Simulation summary

| crystal | space group | case | functional | result |
|---|---|---|---|---|
| LiNbO3-type MgO3Si | - | neutral magnesium vacancy, 40-atom cell | DFT (r2SCAN) | mean outward shift of the defect site's first shell of neighbours 0.091 Å; largest shift of a host atom 0.168 Å |
| MnNiF4 | Cmmm | - | DFT (PBEsol) | calculated gap between filled and empty levels 0.515 eV |